Computed values

formula, case, theory, remark, initial-state In 1s binding-energy shift (relative to its element's mean in the defect-free film) [eV], initial-state In 1s binding-energy shift (relative to the same atom without the defect) [eV]
a-InGaZnO4 (cooling rate 3 K/ps), "In atom (bonded to 5 O; 3.65 Å from the defect) at an O vacancy (charge 0; the missing O was bonded to 1 Ga and 2 Zn; nearest metals Zn at 1.5 Å, Ga at 1.7 Å, Zn at 1.9 Å, Zn at 3.2 Å and Zn at 3.5 Å)", DFT-r2SCAN, not checked against measurements; a learned potential made the glass; with the core hole its sign may differ, -0.05, 0.00